Calculated properties

trigonal MnRh<sub>3</sub>Ga<sub>2</sub> (space group P-3m1) by PBEsol => compression modulus 211 GPa
CaRhBi2 (space group P4/nmm), (100) surface, 9.0 Å film by r2SCAN => nearest-neighbor distance averaged over all atoms 2.834 Å, slab thickness between the outermost nuclei 7.362 Å, closest atom–atom distance 2.604 Å